DFT results

crystal & symmetry & system & method & substitution energy E$_{sub}$ [eV] \\
\hline
Hf4CuSi & P4/mcc & Nb substituting for Hf, 1 in 16 & PET-OMat-S (machine-learned potential) & 0.2 \\
SrZn$_2$P$_2$ & #139 & Al-for-Zn substitution, 1/10 substitution & GGA-PBEsol & 0.1 \\